Within PBEsol+D3(BJ), Ca₃Cl₃P [Pm-3m, No. 221] is found to have an electron effective mass of 0.45 m_e.
Within PBEsol, RbOH [P21/m] (+1.5% biaxial strain in the (010) plane, other dimensions held) is found to have an electron effective mass of 0.43 m_e.
GeHfO₈SiTi [I-4m2, No. 119] was studied in LDA (remark: doubtful), where its electron effective mass equals 4.31 m_e.
Within vdW-DF2, Bi₄BrCl₃O₄ [Amm2, No. 38] is found to have an electron effective mass of 0.39 m_e.
AgMgBO3 [P63/mmc] was studied in r2SCAN+rVV10, where its electron effective mass equals 0.36 m_e.
Within PBE, GeO₆SrTi₂ [P4mm, No. 99] (remark: doubtful) is found to have an electron effective mass of 1.01 m_e.
AlO₃Sc [R3c, No. 161] was studied in revPBE (remark: doubtful), where its electron effective mass equals 2.80 m_e.
Within r2SCAN+D3(BJ)-ATM, MgO₃Si [C2/m, No. 12] is found to have an electron effective mass of 0.44 m_e.